First-principles data

According to MACE-MPA-0 (machine-learned potential), CuInSn2 [#123] has an elastic stiffness constant C44 of 8.29 GPa and an isotropic Poisson ratio (VRH) of 0.448.
According to MACE-MPA-0 (machine-learned potential), Zr2PdPt3Al2 [P3m1] has an elastic stiffness constant C44 of 59.46 GPa, an isotropic Poisson ratio (VRH) of 0.332, an isotropic aggregate V_P of 4.864 km s⁻¹, a shear sound speed (polycrystalline) of 2.440 km s⁻¹ and a Θ_D (elastic) of 314.2 K.
At the PBEsol level, Mg3Se4Zn [#215] shows an elastic stiffness constant C44 of 24.48 GPa, an isotropic Poisson ratio (VRH) of 0.350, an isotropic aggregate V_P of 4.456 km s⁻¹, a shear sound speed (polycrystalline) of 2.138 km s⁻¹ and a Θ_D (elastic) of 244.2 K.
According to PET-MAD-S 1.6 (machine-learned potential), Cu2SiY [#194] has an elastic stiffness constant C44 of 72.71 GPa, an isotropic Poisson ratio (VRH) of 0.246, an isotropic aggregate V_P of 5.648 km s⁻¹, a shear sound speed (polycrystalline) of 3.279 km s⁻¹ and a Θ_D (elastic) of 426.0 K.
According to MACE-MPA-0 (machine-learned potential), MoNi2Al [P4/mmm] has an elastic stiffness constant C44 of 135.4 GPa, an isotropic Poisson ratio (VRH) of 0.314, an isotropic aggregate V_P of 6.394 km s⁻¹, a shear sound speed (polycrystalline) of 3.328 km s⁻¹ and a Θ_D (elastic) of 477.6 K.
According to PET-OMAD-S (machine-learned potential), F3Ir [#167] has an elastic stiffness constant C44 of 48.99 GPa, an isotropic Poisson ratio (VRH) of 0.304, an isotropic aggregate V_P of 3.369 km s⁻¹, a shear sound speed (polycrystalline) of 1.786 km s⁻¹ and a Θ_D (elastic) of 259.1 K.
At the MACE-MPA-0 (machine-learned potential) level, Be2STe3Zn2 [#115] shows an elastic stiffness constant C44 of 28.15 GPa, an isotropic Poisson ratio (VRH) of 0.315, an isotropic aggregate V_P of 4.232 km s⁻¹, a shear sound speed (polycrystalline) of 2.201 km s⁻¹ and a Θ_D (elastic) of 255.3 K.
At the PET-OMAD-S (machine-learned potential) level, Ca2H2Se [#139] shows an elastic stiffness constant C44 of 6.55 GPa, an isotropic Poisson ratio (VRH) of 0.313, an isotropic aggregate V_P of 5.282 km s⁻¹, a shear sound speed (polycrystalline) of 2.756 km s⁻¹ and a Θ_D (elastic) of 363.2 K.